Computed values

- c-boron phosphide: rev-vdW-DF2 (remark: not checked against measurements) harmonic Gibbs formation energy at 200 °C vs. α-boron and black phosphorus -0.419 eV/atom, harmonic Gibbs formation energy at 300 °C vs. α-boron and black phosphorus -0.413 eV/atom, harmonic Gibbs formation energy at 400 °C vs. α-boron and black phosphorus -0.408 eV/atom
- HF-treated amorphous HfO2 (bare before treatment, 10.0 HF/nm² adsorbed), simulation cell with a 1.20 nm² cross-section parallel to the surface: r²SCAN+rVV10 (remark: a rebuilt layer, which a real surface needn't reach; one patch of a glass that a learned potential made) shift of the vacuum level from the unmodified surface, relative to the potential deep in the slab 0.07 eV
- SiH3 on Ni-terminated delta-Ni2Si(100) (axes b < a < c): rev-vdW-DF2 (remark: this method missed its lab check) formation energy referenced to gas-phase SiH4 and H2 -1.87 eV
- beta-silicon nitride, Cr dopant on a Si site (CrSi), spin-polarized, total moment 3 μB at charge state -1 and 4 μB at charge state -2: HISS (remark: such values missed their lab check) PL band width W(0 K) for electron capture by the -1 state 0.60 eV, emission FWHM at 0 K for hole capture in charge state -2 0.61 eV
- indium gallium oxide (amorphous, 3 In per 1 Ga), O atom (bonded to 3 In and 1 Ga at 1.91 to 2.36 Å), quenched, defect-free, sample ID 2: HSE06 on r²SCAN geometries (remark: such values missed their lab check; a learned potential made the glass) ¹⁷O NMR quadrupolar coupling parameter C_Q -3.03 MHz
- breakup of surface-bound Br2 into 2 adsorbed Br on Al3Ti(110) terminated by Al: harmonic transition-state theory on optB88-vdW//rev-vdW-DF2 (remark: the same calculation in rev-vdW-DF2 missed its lab check on barriers; no saddle, as the path falls straight to the products; a reactant or product has no intact minimum) log10 of the backward rate constant in site⁻¹ s⁻¹ at 300 °C and unit coverages -6.7
- H–Si(100)-2×1 (two H per dimer, one on each Si), ordered monolayer of the alkyne C8H6 (Si-H* + R-C≡CH → Si-CH=CHR*, R = phenyl), Γ = 3.38 molecules nm⁻², 2/cell: optB88-vdW on rev-vdW-DF2 geometries (remark: not checked against measurements) SAM formation energy per molecule vs the unfunctionalized surface and gas-phase precursor (negative if exothermic) -2.54 eV
- amorphous InGaZnO4 of low density (5.24 g/cm³), O atom (of a hydroxyl; neighbours Zn at 2.04 Å (which has 4 O), Zn at 2.18 Å (5 O), In at 2.24 Å (5 O); H at 0.968 Å; 0.97 Å from the defect) at interstitial H (charge -1; as a hydroxyl; nearest metals Zn at 2.5 Å, In at 2.7 Å, Zn at 2.7 Å, Ga at 3.0 Å and Zn at 3.2 Å): LAK ΔSCF on r²SCAN geometries (remark: a learned potential made the glass; metals trap two of the electrons, and in HSE06 such forms are almost never as stable as charge +1; includes a lasting rearrangement of the glass; without the cell's charged background, about 0.2 eV higher per unit of positive charge) O 1s XPS binding energy shift vs. the mean over O atoms in the defect-free film 1.38 eV
- gaseous PdCl2(PMe3), name: dichloro(trimethylphosphine)palladium: ωB97X-D3(BJ) Hirshfeld charge of the palladium atom 0.50 e, lowest Cl Hirshfeld atomic charge -0.44 e, most positive chlorine Hirshfeld atomic charge -0.42 e, Hirshfeld charge on the trimethylphosphine ligand 0.35 e
- single gas-phase pair of neutral Ag and Pb atoms, ΔE = E_pair − ΣE_atom, lowest electronic state identified: scalar-relativistic LDA (remark: not checked against measurements; lacks spin-orbit coupling, which matters here) E_int at R = 2 Å 1.247 eV, E_int at R = 2.2 Å -1.296 eV, E_int at R = 2.4 Å -2.220 eV
- ZrN (zirconium mononitride) in Fm-3m, no. 225, sheared along [110] on (001), cell otherwise free to relax: r2SCAN strain perpendicular to the slip plane at a shear strain of 21% 1.4 %, strain perpendicular to the slip plane at a shear strain of 24.5% 2.2 %, strain perpendicular to the slip plane at a shear strain of 28% 3.3 %, strain perpendicular to the slip plane at a shear strain of 31.5% 4.8 %, strain perpendicular to the slip plane at a shear strain of 35% 6.7 %
- OH-terminated amorphous SiO2 (4.1 OH nm⁻²), reaction hexyne → C6H10(HO)* (in which the surface's Si-O bond parts, with what it took from the surface in brackets; hexyne = 3-hexyne), cell footprint 1.45 nm², gas pressure set to 10 Pa: transition-state theory on HSE06-D3(BJ)//r²SCAN+rVV10 (remark: r2SCAN+rVV10 missed its lab check on sticking probabilities; one patch of a glass that a learned potential made; the slab has a lower form; with estimated vibrations) log10 of the net turnover frequency in s⁻¹ at 150 °C, neglecting competing reactions -15.2, log10 of the net turnover frequency in s⁻¹ at 250 °C, neglecting competing reactions -12.6, log10 of the net turnover frequency in s⁻¹ at 350 °C, neglecting competing reactions -10.7, log10 of the net turnover frequency in s⁻¹ at 450 °C, neglecting competing reactions -9.4
- clean AlAs(110), band of the skeletal bend at C bonded to As and three C (mixed with the rock of CH3 bonded to C; the 3rd highest in wavenumber of 3 such; 2 modes per cell) at the reacting site after the step AsH2C(CH3)3(g) → AsHC(CH3)3* + H* (at two bonded surface atoms (bare Al and bare As)), cell covering 1.4 square nanometres: rev-vdW-DF2 (remark: not checked against measurements; the product may have lower forms) surface-normal component of the infrared intensity per cell 0.0 km/mol
- β-gallium(III) oxide, Ca dopant on a Ga site (CaGa), charge state -1, on the octahedral gallium site: PBEsol d(Ca–O) for the 5th–6th nearest O atoms 2.30 Å, Ca–O stretching force constant for the 5th to 6th nearest O atoms 3.3 eV/Å²
- tetragonal (P42/nmc) ZrO2 with Nb on 6.25% of the cation sites and N on 3.12% of the anion sites, stress-free, one quasi-random Zr30Nb2O62N2 cell: HSE06 (remark: the same calculation in r2SCAN+rVV10 missed its lab check) average clamped static dielectric constant 49.2, lowest principal low-frequency permittivity at constant strain, electronic plus ionic 19.1, intermediate principal static dielectric constant (strain-clamped) 60.3, largest principal static ε_r at constant strain 68.1
- SiMe3(NHSiMe3) adsorbed on TiN(111), with a full layer of O in the places of the next N, and H on one O in three, undissociated, 0.62 molecules/nm²: rev-vdW-DF2 (remark: not checked against measurements; an idealized termination) ΔE_ads (negative means binding) -0.94 eV
- Ruddlesden-Popper phase Sr4Ti3O10, (001) film at +1% biaxial strain, space group Cmce, the ideal Ruddlesden-Popper cell's axes a ≤ b, single domain at 0 K and fixed strain: LDA (remark: the same calculation in r2SCAN+rVV10 missed its lab check; functionals disagree on whether it's polar; one mode may be slightly unstable) lowest principal static dielectric constant 32.6, middle eigenvalue of the static dielectric tensor 740, lower bound on the highest principal static permittivity 6000
- otherwise adsorbate-free GaN(11-20) surface, reaction H2(g) + Cl* → H* + HCl(g) (exchange with a surface group; the molecule's H atom bonds to the surface group's Cl atom, and the rest of the molecule stays on the surface) at a surface Ga atom, with an H-terminated N neighbour, 1.14 nm² supercell: r²SCAN+rVV10 (remark: the saddle covers only part of the step) d(H–Cl) at the TS (bond formed) 2.97 Å, transition-state interatomic distance of the H–H bond broken in the reaction 0.75 Å, d(Ga–Cl) at the TS (bond cleaved) 2.98 Å, ν_i(TS), lower bound 123 cm^-1
- corundum (aluminum oxide), Si dopant on an O site (SiO), 1E20 defects/cm3 of charge +4, Si shifted off its lattice site (interstitial-like, adjacent vacancy), no phonon scattering by carriers, direction-averaged: PBEsol (partly with r²SCAN force constants) + T-matrix and Boltzmann transport (remark: the same calculation in r2SCAN missed its lab check on dopants that give free carriers; the defect's scattering is probably a little low) k_L (T = 200 K) 36.1 W/m-K, k_L (T = 400 K) 18.0 W/m-K, k_L (T = 600 K) 12.8 W/m-K
- the reaction Si(CH3)2* → SiCH3* + CH3* on W(110): rev-vdW-DF2 Si–C distance in the transition state, breaking bond 2.33 Å, ν‡ (magnitude of the imaginary frequency, fixed slab) 294 cm^-1, total net Bader charge of the adsorbed species in the TS geometry -0.32 e, ΔZPE‡ (forward) -0.02 eV
- reaction 3 AlH3(N(CH3)3)(g) + 2 MoOF4(g) → Mo(s) + MoO2F2(g) + 3 AlHF2(g) + 3 N(CH3)3(g) + 3 H2(g): RPBE//rev-vdW-DF2 (remark: this method missed its lab check, putting depositions too far uphill) ΔE_elec of reaction -5.06 eV, reaction free energy at 200 °C with each gas at 1 bar -8.69 eV, reaction free energy at 300 °C with each gas at 1 bar -9.38 eV, reaction free energy at 400 °C with each gas at 1 bar -10.08 eV
- monoclinic HfO2(001) on amorphous SiO2, O atom (bonded to 2 Si at 1.63 to 1.67 Å with an angle of 117°; 1.2 Å into the amorphous SiO2 from the interface) in a stack: PBEsol ΔSCF on HSE06 geometries (remark: atoms' shifts narrowly missed their lab check; one small model of the interface; includes this model's interface dipole) O 1s XPS chemical shift from the mean line in the interior of the monoclinic HfO2 layer 1.23 eV, initial-state part of the O 1s shift (relative to the mean line inside the monoclinic HfO2) 0.02 eV, final-state (screening) part of the O 1s shift (relative to the mean line inside the monoclinic HfO2) 1.21 eV
- isolated slab with 8 metal-atom layers built from bulk P42/nmc ZrO2 in the (112) orientation, (a, b, c) = (3.6, 3.6, 5.2) Å for indexing, 2:1 F-for-O exchange on both faces, 2 O replaced per face per 37 Å² cell: r²SCAN+rVV10 (remark: not checked against measurements) mean Bader charge of the cations in cation layer 1, counted inward from the surface and averaged over the two faces 2.73 e, mean Bader charge of the cations in cation layer 2, counted inward from the surface and averaged over the two faces 2.70 e, mean Bader charge of the cations in cation layer 3, counted inward from the surface and averaged over the two faces 2.68 e, mean Bader charge of the cations in cation layer 4, counted inward from the surface and averaged over the two faces 2.68 e
- gas-phase ligand exchange Ru(CH3)Cp(CO)2 + AlH3 → RuH(CH3)(CO)2 + AlH2Cp: PW6B95-D3(BJ)//ωB97X-D3(BJ) (remark: not checked against measurements) enthalpy of the singlet transition state for step 2 of 2 relative to the separated reactants at 298 K -14.2 kJ/mol